Crystal & Space group & System & Method & Result \\
\hline
Al$_2$W$_3$Ti$_3$C$_4$ & P$\bar{3}$m1, trigonal & - & PBEsol & ΔE$_f$ -0.41 eV atom⁻¹ \\
BaFI & P$\bar{6}$m2, hexagonal & - & r2SCAN & frequency of the lowest Γ-point optical mode (negative values denote imaginary frequencies) 73.70 cm⁻¹; lattice thermal conductivity (κ$_{xx}$ + κ$_{yy}$ + κ$_{zz}$)/3 at 300 K 2.812 W/(m K); phonon thermal conductivity perpendicular to the c-axis at 300 K 3.150 W/(m K); lattice thermal conductivity κ$_L$ along c at 300 K 2.137 W/(m K); isotropic average of the lattice thermal conductivity tensor at 300 K in the absence of isotopic disorder 2.819 W/(m K) \\
beta-lithium aluminide & Fd$\bar{3}$m, cubic & (110)-plane biaxial strain: +0.75% & rev-vdW-DF2 & D(E) averaged from about 0.2 eV below to about 0.2 eV above E$_F$ 0.185 states/eV per atom; average band velocity magnitude at E$_F$ 5.453 10⁵ m/s; strain energy per atom 0.644 meV/atom; average in-plane stress (tensile positive) 0.859 GPa \\
SnNbY & P4/nmm, tetragonal & - & rev-vdW-DF2 & D(E) averaged from about 0.2 eV below to about 0.2 eV above E$_F$ 1.095 states/eV per atom \\
TiP & Fm-3m & on the lattice of AlP & HSE06 & calculated bandgap 0.00 eV \\
BiY$_3$O & Pm$\bar{3}$m, cubic & - & LDA (VWN) & D(E) averaged from about 0.4 eV below to about 0.4 eV above E$_F$ 1.009 states/eV per atom \\
magnesite (magnesium carbonate) & R$\bar{3}$c, rhombohedral & uniaxial strain ∥ [1$\bar{1}$00]: -1.5% & r2SCAN & mean lateral strain ε$_{lat}$ 0.418 % \\
InSc$_3$N$_4$ & Pmmn, orthorhombic & - & PBEsol & frequency of the lowest Γ-point optical mode (negative values denote imaginary frequencies) 95.61 cm⁻¹; lattice thermal conductivity (κ$_{xx}$ + κ$_{yy}$ + κ$_{zz}$)/3 at 300 K 11.27 W/(m K); isotropic average of the lattice thermal conductivity tensor at 300 K in the absence of isotopic disorder 11.27 W/(m K) \\
Al$_2$PAs & P$\bar{4}$m2, tetragonal & under an applied pressure of 4 GPa & r2SCAN & lattice parameter a 3.884 angstrom; cell length c 5.491 angstrom; crystallographic density D$_x$ 3.205 g/cm^3; avg. NN distance r$_{NN}$ 2.365 angstrom; min. P–1NN distance 2.352 angstrom; longest P bond length in the first coordination shell 2.352 angstrom \\
NiCoPd$_{10}$ & I4/mmm, tetragonal & - & r2SCAN & frequency of the lowest Γ-point optical mode (negative values denote imaginary frequencies) 69.69 cm⁻¹ \\
PbZrHf & P4/nmm, tetragonal & - & PBEsol & frequency of the lowest Γ-point optical mode (negative values denote imaginary frequencies) 58.03 cm⁻¹ \\
Au$_2$Y$_3$ & Cmmm, orthorhombic & using the Y$_3$Cu$_2$ cell parameters & r2SCAN & D(E) averaged from about 0.2 eV below to about 0.2 eV above E$_F$ 0.851 states/eV per atom; intraband plasma frequency ω$_p$ (isotropic average) 3.049 eV; orientation-averaged ρλ product 21.39 10⁻¹⁶ Ω m² \\